Simulation summary

gamma′-tetracobalt nitride, in the Mn₄N lattice by PBEsol -> magnetic moment 1.2 μ_B/atom
NaLiFe₂F₆ (Amm2, no. 38), under uniaxial strain of +1% in the [100] direction by PBEsol -> magnetic moment 0.8 μ_B/atom
ordered VS₀.₅Se₁.₅ (P3̄m1, no. 164) by r2SCAN -> magnetic moment 0.3 μ_B/atom
Hf₂VTiN₄ (Cmmm, no. 65), in the Hf₂ZrTiN₄ lattice by PBEsol -> magnetic moment 0.1 μ_B/atom